## Cu [Fm-3m], Rh-H pair (Rh on Cu's site and interstitial H), cell with 108 lattice sites, defect–defect distance 4.00 Å, 1 bridging host atom, H 6-fold coordinated to Cu
RPBE on rescaled r²SCAN geometries results
remark: not checked against measurements
binding energy Eb (positive values indicate an attractive interaction): 0.037 eV

## Ru [P63/mmc], Ti-H pair (Ti on Ru's site and interstitial H), cell with 96 lattice sites, defect–defect distance 1.98 Å, 4 bridging host atoms, H 5-fold coordinated to Ru
DFT (r2SCAN) results
remark: not checked against measurements
binding energy Eb (positive values indicate an attractive interaction): 0.171 eV

## Mo [Im-3m], Ti-P pair (Ti on Mo's site and P on Mo's site), supercell of 108 sites, pair 2.73 Å apart on sites 2.73 Å apart, no host atom adjacent to both
PBEsol on rescaled r²SCAN geometries results
remark: the same calculation in r2SCAN missed its lab check on indium's pairs in Cu and Ag
binding energy Eb (positive values indicate an attractive interaction): -0.118 eV

## one C atom on free-standing graphene with a divacancy whose 4 rim atoms are replaced by N
RPBE-D3(0) on r²SCAN+rVV10 geometries results
remark: barely checked against measurements
adsorption energy at the most favorable site (isolated-atom reference, positive if exothermic): 5.18 eV
change in adsorption energy from the pristine sheet to the deepest site, negative if more strongly bound: -4.05 eV